Q: What does PBE+D3(BJ) give for ordered MgBr1.5I0.5 (P3m1) (uniaxially strained by +3% along [11-20])?
A: The wavenumber of the lowest-lying optical phonon at the Brillouin zone centre (negative if imaginary) is 21.50 cm⁻¹ and the ⟨ε∞⟩ is 3.674.

Task: estimate the PBE+D3 result for Mg3P2 (P-3m1).
Answer: wavenumber of the lowest-lying optical phonon at the Brillouin zone centre (negative if imaginary) 158.5 cm⁻¹

Task: estimate the DFT (PBE) result for a 2D form of GaN.
Answer: wavenumber of the lowest-lying optical phonon at the Brillouin zone centre (negative if imaginary) 284.3 cm⁻¹

Task: estimate the SevenNet-l3i5 (machine-learned potential) result for tetragonal rutile SnO2 (+2% equibiaxial strain in (001)).
Answer: wavenumber of the lowest-lying optical phonon at the Brillouin zone centre (negative if imaginary) 127.5 cm⁻¹

Task: estimate the PET-OMat-S (machine-learned potential) result for ordered CoGe0.25Si0.75 (P21).
Answer: wavenumber of the lowest-lying optical phonon at the Brillouin zone centre (negative if imaginary) 119.7 cm⁻¹

Task: estimate the r2SCAN+rVV10 result for HfSSe (P3m1) (applied [0001]–[1-100] shear of +4.5%).
Answer: wavenumber of the lowest-lying optical phonon at the Brillouin zone centre (negative if imaginary) 114.4 cm⁻¹

Q: What does SevenNet-l3i5 (machine-learned potential) give for Co3PtSi4 (R3)?
A: The wavenumber of the lowest-lying optical phonon at the Brillouin zone centre (negative if imaginary) is 99.44 cm⁻¹.

Task: estimate the DFT (PBEsol) result for ordered AlP0.5As0.5 (R3m) (-0.5% equibiaxial strain in (0001)).
Answer: wavenumber of the lowest-lying optical phonon at the Brillouin zone centre (negative if imaginary) 84.87 cm⁻¹ and ⟨ε∞⟩ 8.883

Task: estimate the DFT-LDA result for cubic BaCl2 (Fm-3m) (+1% uniaxial strain along [001]).
Answer: wavenumber of the lowest-lying optical phonon at the Brillouin zone centre (negative if imaginary) 142.7 cm⁻¹ and ⟨ε∞⟩ 3.125

Q: What does PET-OMat-S (machine-learned potential) give for MnHgSSe (R3m) (remark: not the ground state)?
A: The wavenumber of the lowest-lying optical phonon at the Brillouin zone centre (negative if imaginary) is 28.54 cm⁻¹.

Q: What does DFT-LDA give for Li6MgCl8 (Fm-3m)?
A: The wavenumber of the lowest-lying optical phonon at the Brillouin zone centre (negative if imaginary) is 122.5 cm⁻¹.

Q: What does r2SCAN meta-GGA give for RbAgF3 (Pm-3m) (uniaxially strained by +0.5% along [111])?
A: The wavenumber of the lowest-lying optical phonon at the Brillouin zone centre (negative if imaginary) is 76.13 cm⁻¹.

Task: estimate the SevenNet-0 (machine-learned potential) result for YGaAl2O6 (R3).
Answer: wavenumber of the lowest-lying optical phonon at the Brillouin zone centre (negative if imaginary) 157.5 cm⁻¹

Q: What does PET-OMat-S (machine-learned potential) give for ordered HgS0.5Te0.5 (P3m1) (cell parameters taken from Cd2STe)?
A: The wavenumber of the lowest-lying optical phonon at the Brillouin zone centre (negative if imaginary) is 17.00 cm⁻¹.

Q: What does PBE+D3(BJ) give for 3R-MoSe2 (R3m) (-1.5% equibiaxial strain in (0001))?
A: The wavenumber of the lowest-lying optical phonon at the Brillouin zone centre (negative if imaginary) is 169.6 cm⁻¹.

Q: What does DFT (PBEsol) give for Mg2HgSeTe2 (I-4m2)?
A: The wavenumber of the lowest-lying optical phonon at the Brillouin zone centre (negative if imaginary) is 28.62 cm⁻¹.

Q: What does SevenNet-0+D3(BJ) (machine-learned potential) give for a sheet of SnSe2 (+2.4% biaxial strain in its plane)?
A: The wavenumber of the lowest-lying optical phonon at the Brillouin zone centre (negative if imaginary) is 109.5 cm⁻¹.

Task: estimate the MACE-MPA-0+D3(BJ) (machine-learned potential) result for ZnLa2O4 (I4/mmm).
Answer: wavenumber of the lowest-lying optical phonon at the Brillouin zone centre (negative if imaginary) 35.52 cm⁻¹

Task: estimate the PET-OMAD-S (machine-learned potential) result for NbSiC2 (R3m).
Answer: wavenumber of the lowest-lying optical phonon at the Brillouin zone centre (negative if imaginary) 139.8 cm⁻¹

Task: estimate the r2SCAN+rVV10 result for CrF2 (P21/c) (-1.2% biaxial strain in the (100) plane).
Answer: wavenumber of the lowest-lying optical phonon at the Brillouin zone centre (negative if imaginary) 71.28 cm⁻¹

Task: estimate the PBE+D3(BJ) result for In2Ga2SSe3 (P3m1) (+4.5% equibiaxial strain in (0001)).
Answer: wavenumber of the lowest-lying optical phonon at the Brillouin zone centre (negative if imaginary) 19.71 cm⁻¹

Task: estimate the MACE-MPA-0 (machine-learned potential) result for CdScS2Cl (P2/m).
Answer: wavenumber of the lowest-lying optical phonon at the Brillouin zone centre (negative if imaginary) -95.65 cm⁻¹

Task: estimate the MACE-MPA-0 (machine-learned potential) result for SiGe (P3m1) (at 1 GPa).
Answer: wavenumber of the lowest-lying optical phonon at the Brillouin zone centre (negative if imaginary) 62.02 cm⁻¹

Q: What does rigid-ion Morse (force field) give for Ca3ZnO4 (Pm-3m)?
A: The wavenumber of the lowest-lying optical phonon at the Brillouin zone centre (negative if imaginary) is -187.4 cm⁻¹.

Task: estimate the DFT (PBE) result for hexagonal WN (P-6m2).
Answer: wavenumber of the lowest-lying optical phonon at the Brillouin zone centre (negative if imaginary) 452.5 cm⁻¹

Q: What does MACE-MPA-0 (machine-learned potential) give for Ti4PdNi3Si4 (Pm)?
A: The wavenumber of the lowest-lying optical phonon at the Brillouin zone centre (negative if imaginary) is 120.8 cm⁻¹.

Task: estimate the DFT-LDA result for Al6PAs5 (P3m1).
Answer: wavenumber of the lowest-lying optical phonon at the Brillouin zone centre (negative if imaginary) 46.43 cm⁻¹

Q: What does PET-OMat-S (machine-learned potential) give for CdSnN2 (P-4m2)?
A: The wavenumber of the lowest-lying optical phonon at the Brillouin zone centre (negative if imaginary) is 97.80 cm⁻¹.

Task: estimate the MACE-MPA-0 (machine-learned potential) result for NdYAu2Bi4 (P4mm).
Answer: wavenumber of the lowest-lying optical phonon at the Brillouin zone centre (negative if imaginary) 19.03 cm⁻¹

Task: estimate the SevenNet-l3i5 (machine-learned potential) result for CoIrCuAl (I-4m2).
Answer: wavenumber of the lowest-lying optical phonon at the Brillouin zone centre (negative if imaginary) 121.1 cm⁻¹

Task: estimate the DFT-LDA result for AlBNP (P3m1) (on the lattice of GaBNP).
Answer: wavenumber of the lowest-lying optical phonon at the Brillouin zone centre (negative if imaginary) 182.8 cm⁻¹

Task: estimate the DFT (PBEsol) result for NiAs2 (C2/c) (uniaxially strained by +3% along [001]).
Answer: wavenumber of the lowest-lying optical phonon at the Brillouin zone centre (negative if imaginary) 31.55 cm⁻¹